{"compound": "reaction RhO(EtCp)* → RhO* + (EtCp)* on Rh(100)", "method": "harmonic transition-state theory on r²SCAN+rVV10//rev-vdW-DF2", "remark": "the same calculation in rev-vdW-DF2 missed its lab check on barriers; further bonds break past the saddle", "log10 of the reverse rate constant in s⁻¹ at 300 °C, per site at unit coverages": 5.4}
{"compound": "reaction SiH4* → SiH3* + H* on Co/Si-terminated CoSi(100) precovered with 1.9 (EtCp) per nm²", "system": "1.56 nm² of surface per periodic cell", "method": "harmonic transition-state theory on r²SCAN+rVV10//rev-vdW-DF2", "remark": "the same calculation in rev-vdW-DF2 missed its lab check on clean surfaces' barriers; the saddle has no imaginary mode on a rigid slab; the saddle is mainly another motion than the bond's breaking; the slab's lower magnetic state isn't used", "log10 of the reverse rate constant in s⁻¹ at 300 °C, per site at unit coverages": 7.7, "log10 γ (reaction probability per gas-phase collision with the surface, no blocking by the layer, 300 °C)": 0.0}
{"compound": "elementary step Si3H8* → SiH3SiH2SiH2* + H* on NbSi2(10-12) (Si termination) with N(CH3)2 pre-adsorbed at 3.9 per nm²", "system": "1.53 nm² of surface per periodic cell", "method": "harmonic transition-state theory on rev-vdW-DF2", "remark": "this method missed its lab check on clean surfaces' barriers; the layer rearranges into a higher form than its reference, and a lower one may exist; an adsorbate has partly split; an adsorbed state may be short-lived; the surface itself rearranges", "log10 of the reverse rate constant in s⁻¹ at 300 °C, per site at unit coverages": 7.0}
{"compound": "reaction Ru(acac)2(CO)2* + O* → Ru(acac)(CO)2* + CH3C(O)2CHC(CH3)O* on Ru(0001)", "system": "acac: acetylacetonate", "method": "harmonic transition-state theory on optB88-vdW//rev-vdW-DF2", "remark": "the same calculation in rev-vdW-DF2 missed its lab check on barriers; a ligand is bound by another atom than usual; only an estimate, as no saddle converged", "log10 of the reverse rate constant in s⁻¹ at 300 °C, per site at unit coverages": 2.7}
{"compound": "reaction C6H6* → cyclo[CCHCHCHCHCH]* + H* on Si-terminated Mo3Si(110) precovered with 17.7 Si per nm²", "system": "1.35 nm² of surface per periodic cell", "method": "harmonic transition-state theory on r²SCAN+rVV10//rev-vdW-DF2", "remark": "the same calculation in rev-vdW-DF2 missed its lab check on clean surfaces' barriers; the surface itself rearranges; the layer rearranges into a lower form than its reference; the search may have missed a lower arrangement of the layer", "log10 of the reverse rate constant in s⁻¹ at 300 °C, per site at unit coverages": 1.4}
{"compound": "surface reaction CH2CHCH* → CHCHCH* + H* on nickel-terminated δ-Ni2Si(100) (axes b < a < c) precovered with 15.3 silicon atoms/nm²", "system": "1.05 nm² of surface per periodic cell", "method": "harmonic transition-state theory on r²SCAN+rVV10//rev-vdW-DF2", "remark": "the same calculation in rev-vdW-DF2 missed its lab check on clean surfaces' barriers", "log10 of the reverse rate constant in s⁻¹ at 300 °C, per site at unit coverages": 2.0}
{"compound": "reaction SiHCl3* → SiHCl2* + Cl* on Si-terminated tetragonal WSi2(112) precovered with 4.8 CH3 per nm²", "system": "1.24 nm² of surface per periodic cell", "method": "harmonic transition-state theory on r²SCAN+rVV10//rev-vdW-DF2", "remark": "the same calculation in rev-vdW-DF2 missed its lab check on clean surfaces' barriers; the surface itself rearranges; the layer rearranges into a higher form than its reference, and a lower one may exist; the barrier may be too high, as the path starts above the reactants' lowest state", "log10 of the reverse rate constant in s⁻¹ at 300 °C, per site at unit coverages": -0.8}
{"compound": "HCOOH(ads) → HCO(ads) + OH(ads) on Br-covered Mo(321), initial Br coverage 6.3 atoms nm⁻²", "system": "1.11 nm² of surface per periodic cell", "method": "harmonic transition-state theory on RPBE//rev-vdW-DF2", "log10 of the reverse rate constant in s⁻¹ at 300 °C, per site at unit coverages": -5.0}